sigma-5 (210)[001] symmetric tilt grain boundary in fcc Rh with Cu impurity, area per solute atom of 0.81 nm² by r²SCAN (remark: this method missed its lab check) → solute segregation energy to the lowest-energy site from a substitutional site in bulk Rh (negative if bound) -0.21 eV